DFT results

crystal & functional & remark & transition-state W–C bond length for the bond being broken [angstrom] & absolute value of the transition-state imaginary frequency, frozen slab [cm^-1] & net Bader charge of the adsorbate at the transition state [e] & zero-point energy correction to the forward activation energy [eV] \\
\hline
the reaction W(CH3)3(CH)* → W(CH3)2(CH)* + CH3* on W(110) & rev-vdW-DF2 & - & 2.98 & 162 & -1.38 & -0.02 \\
elementary step W(CH$_{3}$NCH$_{2}$)* → W* + CH$_{3}$NCH$_{2}$* on the Si-terminated (112) surface of the tetragonal polymorph of WSi$_{2}$ & rev-vdW-DF2 & an earlier saddle may be higher & 3.20 & 57 & -0.51 & -0.02 \\